Calculations on tetragonal Ti3B2 [#127] with r²SCAN yield a formation energy per atom of -0.64 eV per atom.

Calculations on the 121Sb Mössbauer spectrum of cubic Sc3CSb [#221] with r²SCAN yield an isomer shift at Sb nuclei (InSb standard) of 2.17 mm/s and a quadrupole coupling eQV_zz at the Sb site of 0.00 mm/s.

With r²SCAN, we obtain for monoclinic RhIrGe2 [#11] a shortest Ir–Ge bond length of 2.48 Å and a shortest Rh–Ge bond length of 2.48 Å.

With r²SCAN, we obtain for Ti2NbMn [P4/mmm] a Ti-3d N(EF) per eV per Ti atom of 0.58, a Nb-4d N(EF) per eV per Nb atom of 0.93 and a Mn-3d N(EF) per eV per Mn atom of 0.44.

With r2SCAN+U+rVV10, we obtain for (NH4)2VOF4 [Pna21] an absolute value of the nuclear quadrupole coupling constant of oxygen of 0.692 MHz and a frequency of the uppermost O NQR line of 0.201 MHz.

With r²SCAN, we obtain for tetragonal SrPtAuGa2 [#129] a Fermi-level DOS including spin-orbit effects of 0.45 per eV per atom.

Calculations on YNb3(PO4)6 [R3] with r²SCAN yield an effective mass of holes in the a–b plane of 17 m_e and a hole effective mass along [001] of 8.8 m_e.

With r2SCAN+SOC, we obtain for monoclinic RbH5 [#12] a spin splitting of the valence band of 0.00 meV, a VB spin-splitting coefficient α of 0.00 eV Å, a CB spin splitting of 0.00 meV and a spin-splitting parameter α of the conduction band of 0.00 eV Å.

With HSE, we obtain for cubic Hf3SiO8 [#215] a computed minimum direct band gap of 6.07 eV, a computed Eg^SOC of 6.03 eV and a computed Eg^dir (with SOC) of 6.06 eV.

Calculations on trigonal KNpSnCl6 [#163] with r2SCAN+U yield a Np-projected spin moment magnitude from a calculation with spin-orbit coupling of 3.58 μB and a spin contribution to the total magnetic moment with SOC of 3.88 μB per formula unit.

Calculations on tetragonal Ti4NbIn3 [#139] with r²SCAN yield an average volume per atom of 18.4 Å^3/atom.

With r²SCAN, we obtain for Sc3MgCo2 [P4/mmm] a colour parameter L* of 75, an a* (CIELAB colour) of 0.00, a color parameter b* of -1 and a CIELAB chroma C* of 1.